DFT results

Q: What does hybrid DFT (HSE06) give for a neutral Y-on-Mg antisite (site 2 of 2) in CaMg6Y in P4/mmm (32-atom cell, from the pure elements) (remark: doubtful: it includes the strain energy of another functional's geometry)?
A: The E_form is 0.29 eV.

Q: What does DFT-LDA give for V₂Se₃SH₂ in Pm (remark: doubtful: it includes the strain energy of another functional's geometry)?
A: The ΔH_f is -0.70 eV per atom.

Task: estimate the DFT (PBEsol) result for Ti₄SnBiN₂ in P6̄m2.
Answer: lowest ω_opt(Γ) (< 0 if imaginary) 61.08 cm-1

Q: What does DFT (r2SCAN) give for Cd5HgS3Se3 in Cm?
A: The CBM effective mass is 0.10 m_e.